crystal	space group	system	theory	remark	substitution energy [eV]
Ca8As5Se	I-4, tetragonal	Bi_As center (site 1 of 2), 1-in-10 replacement	r²SCAN+SOC	doubtful: it includes the strain energy of another functional's geometry	0.85
Ga2Au	I4/mmm, tetragonal	Sn_Ga center, -1% biaxial strain in the (001) plane, 1/16 doping	vdW-DF-C09	doubtful: it includes the strain energy of another functional's geometry	0.34
L12 titanium trialuminide	Pm-3m, cubic	Zn_Al center, 1-in-24 replacement	DFT-PBEsol	-	-0.12
GaMo4Se8	I-4m2, tetragonal	S_Se center (3-fold site), 1-in-16 replacement	AM05	doubtful: it includes the strain energy of another functional's geometry	-0.71
Sc4SbTe3	Cmmm	Bi substituting for Sb, 1 in 4	DFT-HSE06	doubtful: it includes the strain energy of another functional's geometry	0.72
Y3Ca	P63/mmc, hexagonal	Hf_Ca center, 1-in-6 replacement	DFT-r2SCAN	-	-0.16
Nb5Te4	I4/m, tetragonal	Na_Nb center (12-fold site), 1-in-15 replacement	r²SCAN+SOC	-	2.02
beta-zinc diphosphide	P21/c, monoclinic	Au_Zn center (site 2 of 2), 1-in-16 replacement	DFT-r2SCAN	doubtful	1.06
Pb7S5Se2	C2/m, monoclinic	Bi_Pb center (site 1 of 4), 1-in-21 replacement	DFT-PBEsol	-	0.83
PtBa2Si	Amm2, orthorhombic	Ge_Si center, 1-in-8 replacement	r²SCAN+SOC	doubtful: it includes the strain energy of another functional's geometry	-0.14
Zn3Cu2Au3	P-62m, hexagonal	Pd_Au center, 1-in-9 replacement	DFT-PBEsol	-	-0.53
BSi2P	I-42d	Al substituting for B, 1 in 10	vdW-DF3-opt1	doubtful: it includes the strain energy of another functional's geometry	1.72
Pt2PdGe	Fmmm	Cu substituting for Pt (13-fold site), 1 in 16	PET-OMat-S (machine-learned potential)	-	0.22
MgPbSn2Te4	P2/m	Sb substituting for Pb, 1 in 4	r²SCAN+rVV10	doubtful: it includes the strain energy of another functional's geometry	1.23
L12 Pd3Fe	-	W_Fe center, 1-in-8 replacement	SevenNet-0 (machine-learned potential)	-	0.20
PdTa	P4/nmm, tetragonal	Zr_Ta center, 1-in-16 replacement	DFT-r2SCAN	-	-0.61
BeCsBr3	R3m, rhombohedral	Cl_Br center, 1-in-27 replacement	DFT-PBEsol	-	-0.42
diniobium carbide	Pnma, orthorhombic	W_Nb center (site 2 of 2), 1-in-16 replacement	DFT-HSE06	-	0.68
In2Ga4As3Sb3	P31m	Pb substituting for In, 1 in 6	r²SCAN+rVV10	doubtful: it includes the strain energy of another functional's geometry	1.14
Ti2CaO4	Cmcm, orthorhombic	Ni_Ti center, 1-in-12 replacement	r²SCAN+rVV10	doubtful: it includes the strain energy of another functional's geometry	3.38
MoLa2O6	I41/acd, tetragonal	Se_O center (4-fold site), 1-in-24 replacement	DFT-HSE06	doubtful: it includes the strain energy of another functional's geometry	4.82
CdLiPSe4	I-4, tetragonal	Pb_Li center, 1-in-5 replacement	optB88-vdW	doubtful: it includes the strain energy of another functional's geometry	2.76
L12 AuCu3	Pm-3m	Pt substituting for Au, 1 in 8	DFT (LDA)	doubtful: it includes the strain energy of another functional's geometry	-0.61
BeZnSe2	Pna21	Cl substituting for Se (site 1 of 2), 1 in 16	DFT-r2SCAN	-	1.75